Q: What does G₀W₀@r2SCAN give for KB3S5 (space group P1) (gap: G0W0)?
A: The calculated smallest direct gap from G₀W₀, neglecting the electron–hole interaction is 4.37 eV.

Task: estimate the r2SCAN meta-GGA result for Ag5B2Zr2 (space group P-3m1) (spin-orbit: if heavy).
Answer: line resistivity at 8 nm linewidth and 300 K (square cross-section, r2SCAN with any spin-orbit coupling correction) 23.2 μΩ-cm

Q: What does HSE06, with r2SCAN's spin-orbit correction and a shift set by hand give for orthorhombic GaLaO3 (wavelength: 193, thickness: 2000, diameter: 80, bias: 5, gap: HSE06, bands: semilocal, shift: 0.55) (remark: with an input set by hand)?
A: The calculated absorber energy bandgap (E_g) in the photodiode is 6.00 eV.

Task: estimate the r2SCAN meta-GGA result for Ca8Cr3O24RhV4 (space group P-1).
Answer: bulk modulus B_0 194 GPa

Q: What does G₀W₀@r2SCAN give for CaGa2P2 (space group P2/m)?
A: The G₀W₀ onset energy for fast impact ionization by hot electrons is 4.8 eV, the G0W0 onset of fast hole-initiated impact ionisation is 5.0 eV, the G_0W_0 lifetime τ_e at E − E_CBM = 15 eV is 0.41 fs and the calculated G₀W₀ bandgap E_g entering the impact ionisation rates is 1.54 eV.

Q: What does r2SCAN meta-GGA give for the (10-1) surface plane of AsO13Pb4Sn2Ta (space group Pc)?
A: The surface formation energy is 0.78 J m-2.

Task: estimate the r2SCAN meta-GGA result for BaO6SrV2 (space group P6_3/mmc).
Answer: V/N 12.5 Å³ per atom

Q: What does r2SCAN meta-GGA give for SbSn4 (space group R-3m)?
A: The lowest principal value of ρ_e-ph at 300 K from the r2SCAN functional is 17.10 μΩ-cm, the resistivity ratio of the least conductive to the most conductive direction at the r2SCAN level is 1.34, the Ziman resistivity ρ_e-ph at T = 77 K (r²SCAN) is 4.02 μΩ-cm, the temperature coefficient of the phonon-limited resistivity at 300 K in r2SCAN is 0.342 % per K, the Drude relaxation time at 300 K (r2SCAN) is 5.2 fs and the Drude plasma frequency calculated with r2SCAN is 7.09 eV.

Task: estimate the r2SCAN+rVV10 result for delafossite CuO2Pr.
Answer: enthalpy of formation -2.41 eV per atom

Task: estimate the r2SCAN meta-GGA result for Bi6Mo2O18Te (space group Pc).
Answer: calculated density 8.38 g/cc, energy above the convex hull of competing phases 16 meV/atom and cohesive energy per atom 4.47 eV per atom

Task: estimate the r2SCAN+rVV10 result for PbPtO2 (space group Imma).
Answer: enthalpy of formation -0.93 eV per atom

Q: What does Boltzmann equation in the hybrid HSE06 give for Cu2MgIn2S5 (space group Cm)?
A: The coherence (tunnelling) conductivity normalised to total κ_L at 300 K (HSE06 + BTE) is 2.60 %, the κ_L,max/κ_L,min (HSE06, 300 K) is 1.3, the κ_L along the lowest-κ_L direction (HSE06, 300 K) is 4.79 W m-1 K-1, the mode-averaged phonon linewidth normalized by frequency at 300 K with the HSE06 hybrid functional is 3.2 % and the mean phonon thermal conductivity at 300 K from Boltzmann transport with the HSE06 hybrid functional is 5.40 W m-1 K-1.

Q: What does r2SCAN, Reuss's bound at 300 K give for CTa3V3 (space group I4_1/amd)?
A: The bulk modulus (Reuss bound) at 300 K calculated with r²SCAN is 190.8 GPa.

Q: What does r2SCAN+U give for Be4CuO5 (space group P4_2/mmc)?
A: The V/N is 7.6 Å³ per atom.

Task: estimate the r2SCAN+rVV10 result for Ba7Sn4Sb3O21 (space group R-3m).
Answer: polarization contrast in reflectance at 633 nm 4 points, average interband ε_2 from 800 to 2500 nm 3.0, spectrally averaged (700–1350 nm) volume-normalised absorption of a small nanosphere in water 35.7 μm² per μm³ and spectrally averaged (400–700 nm) volume-normalised absorption of a small nanosphere in water 4.4 μm² per μm³

Task: estimate the r2SCAN meta-GGA result for the (301) surface plane of BCoFe (space group Fmmm).
Answer: surface formation energy 2.71 J m-2